- pristine rhodium (111) substrate, surface Rh atom (bonded to 9 Rh, and to C of the adsorbate; 0.2 Å above the adsorbate-free surface's top heavy atom; one of 2 alike) beside intact adsorbed aniline, adsorbed at a surface density of 1.01 × 10¹⁴ per cm²: RPBE ΔSCF on r2SCAN+rVV10 geometries (remark: its lab check passed, but had no case like this) core-level Rh 3d5/2 binding energy (from the Fermi level, calibrated to one measured line) 306.84 eV, core-level Rh 3d5/2 binding-energy shift (relative to the substrate's own line) -0.38 eV